At the r²SCAN on HSE06 geometries level, interstitial N in monoclinic ZrO2 (P21/c) (charge +2, spin 1/2, about C1 symmetry, nucleus: Zr with 7 O at 2.04 to 2.46 Å, 3.3 Å from the atom with the most spin) shows a quadrupole coupling eQVzz/h of ⁹¹Zr of -40.0 MHz and a net spin on the atom (in its Voronoi cell) of 0.009 electrons.